Task: estimate the DFT (PBEsol) result for Ge₅Si₂C in P3m1 (+1.5% uniaxial strain parallel to [112̄0]).
Answer: density of states N(E) averaged over approximately EF ± 0.2 eV 0.087 states/eV per atom, E_strain 1.670 meV/atom and uniaxial tensile stress (negative in compression) 1.875 GPa

Q: What does v2-sregTM give for Cu₂HgSnSe₂Te₂ in Fmm2 (uniaxial strain ∥ [010]: +1%, transverse dimensions constant)?
A: The density of states N(E) averaged over approximately EF ± 0.2 eV is 0.097 states/eV per atom.

Q: What does DFT (LDA) give for MgHfPtZn in F4̄3m?
A: The density of states N(E) averaged over approximately EF ± 0.2 eV is 0.440 states/eV per atom, the ⟨vF⟩ is 4.220 10⁵ m/s, the GH is 51.91 GPa, the Young's modulus E in the Hill approximation is 139.3 GPa, the stiffness matrix element C11 is 180.0 GPa and the stiffness matrix element C12 is 129.6 GPa.

Q: What does DFT (r2SCAN) give for LaAl in Pm3̄m (same cell size and shape as YAl)?
A: The density of states N(E) averaged over approximately EF ± 0.2 eV is 0.377 states/eV per atom and the ⟨vF⟩ is 4.471 10⁵ m/s.

Task: estimate the WC result for Hf₂MoSb in P4/mmm.
Answer: density of states N(E) averaged over approximately EF ± 0.2 eV 0.703 states/eV per atom and ⟨vF⟩ 4.188 10⁵ m/s

Q: What does DFT (LDA) give for TiIr₂In in Fm3̄m?
A: The density of states N(E) averaged over approximately EF ± 0.2 eV is 1.263 states/eV per atom and the ⟨vF⟩ is 1.967 10⁵ m/s.

Q: What does r2SCAN+rVV10 give for B19 TiAu martensite ((001) plane strained biaxially by +0.5%) (remark: doubtful: the average over energy may be far from the value at the Fermi level itself, and can even change the other way)?
A: The density of states N(E) averaged over approximately EF ± 0.2 eV is 0.740 states/eV per atom.

Task: estimate the OFR2 result for MgTaRh₂ in I4/mmm.
Answer: density of states N(E) averaged over approximately EF ± 0.2 eV 0.350 states/eV per atom and ⟨vF⟩ 5.543 10⁵ m/s

Task: estimate the r2SCAN+D3(BJ) result for Pt₄Cu in I4/m.
Answer: density of states N(E) averaged over approximately EF ± 0.2 eV 1.151 states/eV per atom

Task: estimate the DFT (LDA) result for HfZrTiTeSe5 in P1.
Answer: density of states N(E) averaged over approximately EF ± 0.2 eV 0.242 states/eV per atom

Task: estimate the optB86b-vdW result for Mg₄Pt₃AuGa₂ in C2 (+3% biaxial (001) strain at constant perpendicular cell length).
Answer: density of states N(E) averaged over approximately EF ± 0.2 eV 0.320 states/eV per atom

Task: estimate the TM result for HfCoNiSi₃ in R3m ((0001) plane strained biaxially by +0.5%).
Answer: density of states N(E) averaged over approximately EF ± 0.2 eV 0.351 states/eV per atom, E_strain 0.550 meV/atom and average in-plane stress (σxx + σyy)/2 (tensile > 0) 1.336 GPa

Q: What does M11-L give for LiYAuGa in F4̄3m?
A: The density of states N(E) averaged over approximately EF ± 0.2 eV is 0.515 states/eV per atom.

Task: estimate the DFT (r2SCAN) result for YAu₂Al₂ in I4/mmm.
Answer: density of states N(E) averaged over approximately EF ± 0.2 eV 0.446 states/eV per atom, polarization-averaged intraband plasma energy 6.104 eV, ωp (basal plane) 6.347 eV, free-carrier plasma energy in the c direction 5.585 eV, product of resistivity and electron mean free path, averaged over directions 10.94 10⁻¹⁶ Ω m² and (ρλ)_ab 9.982 10⁻¹⁶ Ω m²

Q: What does DFT (LDA) give for La₂MgZnN in P4/mmm?
A: The density of states N(E) averaged over approximately EF ± 0.2 eV is 0.705 states/eV per atom.

Task: estimate the hybrid DFT (HSE06) result for palladium diantimonide (PdSb₂) in Fm3̄m.
Answer: density of states N(E) averaged over approximately EF ± 0.2 eV 0.259 states/eV per atom and ⟨vF⟩ 7.729 10⁵ m/s

Task: estimate the DFT (PBEsol) result for SrLi₂ in P6/mmm.
Answer: density of states N(E) averaged over approximately EF ± 0.2 eV 0.671 states/eV per atom, ⟨vF⟩ 5.497 10⁵ m/s, polarization-averaged intraband plasma energy 4.297 eV, ωp (basal plane) 4.598 eV, free-carrier plasma energy in the c direction 3.620 eV and product of resistivity and electron mean free path, averaged over directions 17.25 10⁻¹⁶ Ω m²

Task: estimate the r2SCAN+rVV10 result for La₂Co₂O₃S₂ in I4/mmm (remark: not the ground state).
Answer: density of states N(E) averaged over approximately EF ± 0.2 eV 0.214 states/eV per atom, spin polarisation in the vicinity of the Fermi level -98.49 % and highest spin magnetic moment among all atomic sites 2.500 μ_B

Task: estimate the MS-PBEl result for rock-salt ZrC in Fm-3m.
Answer: density of states N(E) averaged over approximately EF ± 0.2 eV 0.142 states/eV per atom

Q: What does DFT (PBEsol) give for ScHfMo₄ in F4̄3m?
A: The density of states N(E) averaged over approximately EF ± 0.2 eV is 0.713 states/eV per atom, the GH is 64.86 GPa, the Young's modulus E in the Hill approximation is 174.8 GPa, the stiffness matrix element C11 is 262.8 GPa, the stiffness matrix element C12 is 156.2 GPa and the stiffness matrix element C44 is 73.95 GPa.

Task: estimate the r2SCAN+D3(BJ)-ATM result for Sc₂ZrIn in P4/mmm.
Answer: density of states N(E) averaged over approximately EF ± 0.2 eV 0.851 states/eV per atom and ⟨vF⟩ 3.248 10⁵ m/s

Task: estimate the WC result for Nb₈Ag in I4/mmm ((001) plane strained biaxially by +1%).
Answer: density of states N(E) averaged over approximately EF ± 0.2 eV 0.998 states/eV per atom

Q: What does DFT (r2SCAN) give for ZrSn₅O₃ in P31m (remark: doubtful)?
A: The density of states N(E) averaged over approximately EF ± 0.2 eV is 0.433 states/eV per atom.

Q: What does AM05 give for Ta₂Ti₃CN₄ in P3m1?
A: The density of states N(E) averaged over approximately EF ± 0.2 eV is 0.644 states/eV per atom, the spin polarisation in the vicinity of the Fermi level is 17.16 % and the highest spin magnetic moment among all atomic sites is 0.213 μ_B.